Simulation summary

When an In dopant on a Si site in WGeSi (space group I4mm) (1 out of 9) is calculated with PBE, the density of states within about 0.4 eV of the Fermi level is 0.227 states/eV per atom.
We ran PBE on Li substituting for Na in NaMo3Se3 (space group P63/m) (1 in 4) and found that its substitution energy is 0.26 eV.
When the (11-20) surface of InGaZnO4 (space group R3m) (8.3 Å film) is calculated with revPBE+D3, the electron affinity is 4.31 eV.
When a Si dopant on a Ga site (next to 3 P and 1 Sb) in Ga2PSb (space group P3m1) (1 out of 18) is calculated with BLYP, the density of states within about 0.4 eV of the Fermi level is 0.151 states/eV per atom.
We ran PBE+D3(BJ) on Au2SO4 (space group Fddd) and found that its formation energy is -0.58 eV/atom.
We ran revPBE on WC-type NbN (11-20) (10.3 Å thick film) (remark: doubtful: it includes the strain energy of another functional's geometry) and found that its surface energy is 2.85 J/m2.
We ran PBE on Al2PAs (space group P3m1) and found that its computed smallest direct gap is 1.850 eV.
We ran PBEsol on RbLiS (100) (space group P4/nmm) (10.9 Å thick film) and found that its computed band gap is 2.27 eV.